Simulation summary

Formula & Symmetry & Case & Functional & Remark & Result \\
\hline
Nb2WAlC2 & P63mc & neutral C vacancy (next to 3 Nb and 3 W), 48-atom cell & DFT-PBEsol & - & density of states N(E) averaged over approximately E$_F$ ± 0.4 eV 0.376 states/eV per atom \\
Ti$_2$PdCu$_2$ & P4/nmm, tetragonal & - & GAM & - & density of states N(E) averaged over approximately E$_F$ ± 0.4 eV 0.656 states/eV per atom \\
Sc$_6$SnGeS$_4$ & C2/m, monoclinic & - & DFT-r2SCAN & - & density of states N(E) averaged over approximately E$_F$ ± 0.4 eV 0.504 states/eV per atom; mixing energy relative to Sc$_3$GeS$_2$ and Sc$_3$SnS$_2$ in the P-3m1 structure 28.55 meV per atom \\
CaGe$_2$P$_2$ & C2/m, monoclinic & - & r2SCAN+rVV10 & - & density of states N(E) averaged over approximately E$_F$ ± 0.4 eV 0.098 states/eV per atom \\
Sr$_2$Au$_7$Zn & P-4m2, tetragonal & neutral V$_{\mathrm{Sr}}$ defect, periodic cell with 30 atoms & HSE12s & - & density of states N(E) averaged over approximately E$_F$ ± 0.4 eV 0.318 states/eV per atom \\
Ti2Si3Nb2C7 & Cm & - & SG4 & - & density of states N(E) averaged over approximately E$_F$ ± 0.4 eV 0.295 states/eV per atom \\
Mn$_7$Co & Fm-3m, cubic & Ga$_{\mathrm{Co}}$ defect, site fraction 1/4 & mBEEF & doubtful & density of states N(E) averaged over approximately E$_F$ ± 0.4 eV 0.633 states/eV per atom; spin polarisation near the Fermi level -27.64 %; net spin magnetization integrated over the cell 9.024 μ_B; largest local magnetic moment (spin contribution) 2.630 μ_B \\
ZrIrP & P31m & - & DFT-PBEsol & - & density of states N(E) averaged over approximately E$_F$ ± 0.4 eV 0.556 states/eV per atom \\
Ir5Ge7 & I4mm & neutral Ge vacancy (site 2 of 3), 36-atom cell & r2SCAN+SOC & - & density of states N(E) averaged over approximately E$_F$ ± 0.4 eV 0.393 states/eV per atom \\
HfFePtAl & F-43m & - & DFT-HSE06 & - & density of states N(E) averaged over approximately E$_F$ ± 0.4 eV 0.423 states/eV per atom; spin polarisation near the Fermi level -0.54 %; largest local magnetic moment (spin contribution) 1.779 μ_B \\
Au$_3$CuSn$_4$ & P-3m1, trigonal & neutral V$_{\mathrm{Au}}$ defect (site 4 of 4), periodic cell with 48 atoms & DFT-PBEsol & - & density of states N(E) averaged over approximately E$_F$ ± 0.4 eV 0.363 states/eV per atom \\
Y$_2$IrNi$_3$As$_4$ & P-4m2, tetragonal & neutral As$_{\mathrm{Ni}}$ defect (4-fold site), periodic cell with 30 atoms & DFT-HSE06 & - & density of states N(E) averaged over approximately E$_F$ ± 0.4 eV 0.318 states/eV per atom \\
Fe6Co3Pt4Ni3 & Cmmm & - & r2SCAN+rVV10 & - & density of states N(E) averaged over approximately E$_F$ ± 0.4 eV 0.591 states/eV per atom; spin polarisation near the Fermi level -59.24 %; largest local magnetic moment (spin contribution) 3.221 μ_B \\
Co$_7$Ni$_2$Cu & P3m1, trigonal & Pd$_{\mathrm{Ni}}$ defect (site 2 of 2), 25% Pd doping & DFT-PBEsol & - & density of states N(E) averaged over approximately E$_F$ ± 0.4 eV 0.920 states/eV per atom; spin polarisation near the Fermi level -57.97 %; net spin magnetization integrated over the cell 25.21 μ_B; largest local magnetic moment (spin contribution) 1.751 μ_B \\
A15 Mo$_3$Al & Pm-3n, cubic & Pb$_{\mathrm{Mo}}$ defect, site fraction 1/24 & optB88-vdW & - & density of states N(E) averaged over approximately E$_F$ ± 0.4 eV 0.556 states/eV per atom \\
TiMo$_3$S$_4$Se$_4$ & P3m1, trigonal & - & GFN1-xTB (tight binding) & doubtful: it relaxed to a cell whose proportions differ from the given one's by over 8% & density of states N(E) averaged over approximately E$_F$ ± 0.4 eV 0.238 states/eV per atom \\
AgSbH$_6$ & Fm-3m, cubic & - & HLE17 & - & density of states N(E) averaged over approximately E$_F$ ± 0.4 eV 0.125 states/eV per atom \\
In$_3$NAsSb & Cm, monoclinic & neutral V$_{\mathrm{N}}$ defect, periodic cell with 36 atoms & r2SCAN+D3(BJ) & - & density of states N(E) averaged over approximately E$_F$ ± 0.4 eV 0.163 states/eV per atom \\
TaIr & Pmma, orthorhombic & As$_{\mathrm{Ir}}$ defect (site 1 of 2), site fraction 1/12 & DFT-r2SCAN & - & density of states N(E) averaged over approximately E$_F$ ± 0.4 eV 0.682 states/eV per atom \\
PtAg$_3$ & Pm-3m, cubic & Bi$_{\mathrm{Pt}}$ defect, site fraction 1/8 & DFT-HSE06 & - & density of states N(E) averaged over approximately E$_F$ ± 0.4 eV 0.220 states/eV per atom \\
La$_2$Au$_3$AgAl$_4$ & P-4m2, tetragonal & neutral V$_{\mathrm{Au}}$ defect (5-fold site), periodic cell with 30 atoms & r2SCAN+SOC & - & density of states N(E) averaged over approximately E$_F$ ± 0.4 eV 0.530 states/eV per atom \\
Co$_3$PdNi & R3m, rhombohedral & Fe$_{\mathrm{Co}}$ defect (next to 9 Co and 3 Ni), 16.7% Fe doping & DFT-PBEsol & - & density of states N(E) averaged over approximately E$_F$ ± 0.4 eV 1.115 states/eV per atom; spin polarisation near the Fermi level -57.91 %; largest local magnetic moment (spin contribution) 2.570 μ_B \\
Hf$_2$Zr$_2$S$_5$Te$_3$ & P1, triclinic & neutral V$_{\mathrm{S}}$ defect (site 2 of 5), periodic cell with 24 atoms & HSE06+D3(BJ) & - & density of states N(E) averaged over approximately E$_F$ ± 0.4 eV 0.275 states/eV per atom \\
YCo$_2$AlC & Cmcm, orthorhombic & Hf$_{\mathrm{Y}}$ defect, site fraction 1/6 & r2SCAN-L & - & density of states N(E) averaged over approximately E$_F$ ± 0.4 eV 0.592 states/eV per atom \\